DFT results

rev-vdW-DF2 predicts that the reaction Al(iPr-amd)Cl* → Al(iPr-amd)* + Cl* on Al-terminated Ni2Al3(10-11) (iPr-amd: N,N'-diisopropylacetamidinate) (remark: this method missed its lab check) has an E_a from the adsorbed reactant of 1.01 eV. optB88-vdW//rev-vdW-DF2 predicts that the reaction Ru(hfac)2(CO)2* → Ru(CF3C(O)CC(CF3)O)(hfac)(CO)2* + H* on Ru(0001) precovered with 5.0 H per nm² (1.59 nm² cell, hfac: hexafluoroacetylacetonate) (remark: the same calculation in rev-vdW-DF2 missed its lab check on clean surfaces' barriers; the search may have missed a lower arrangement of the layer) has an E_a from the adsorbed reactant of 0.94 eV and a transition-state destabilisation relative to the clean surface, both energies referenced to the gas (positive = less stable) of -0.08 eV.